Computed values

r2SCAN run on D024 Ni3Ti finished: net magnetization = 0.0 μB/atom
r2SCAN run on intermetallic Ta4Mn3Os in Pmmm, no. 47 finished: net magnetization = 0.0 μB/atom
r2SCAN run on intermetallic V5Cr in Cmmm, no. 65 finished: net magnetization = 0.2 μB/atom
r2SCAN run on intermetallic Co3Ni2 in R-3m, no. 166 finished: net magnetization = 1.4 μB/atom [measured: Co0.6Ni0.4 (alloy, Fm-3m): saturation moment per atom 1.33 μB]
HSE06 run on ScMg2SbO6 in R3, no. 146 finished: net magnetization = 0.0 μB/atom
r2SCAN run on Mg2Ru2O7 in I4122 finished: net magnetization = 0.0 μB/atom
HSE06 run on cesium cobalt fluoride (Cs4Co3F10) in Cmce, no. 64 finished: net magnetization = 0.0 μB/atom
HSE06 run on strontium aluminum arsenide (Sr3AlAs3) in Cmce, no. 64 finished: net magnetization = 0.0 μB/atom